Task: estimate the hybrid DFT (HSE06) result for WOBr3 (space group Immm).
Answer: calculated smallest direct band-gap energy E_g,dir 1.29 eV

Task: estimate the r2SCAN, from the optical spectrum result for LiMgCdIn (space group #216).
Answer: free-carrier plasma energy 5.69 eV

Task: estimate the anisotropic Eliashberg theory in r2SCAN result for Zr2Nb2MoAl (space group #40).
Answer: superconducting transition temperature from anisotropic Eliashberg theory with the r2SCAN functional 11.1 K

Task: estimate the DFT (PBEsol) result for β-tin-type InSb (space group #119).
Answer: ω_ln 5.9 meV, λ_L (clean limit) 35 nm, superconducting coherence length in the clean limit 192 nm, Fermi-surface variation of the superconducting energy gap Δ 110 %, λ_ep⟨(ħω)²⟩ 68 meV² and clean-limit depairing current density 43 MA/cm²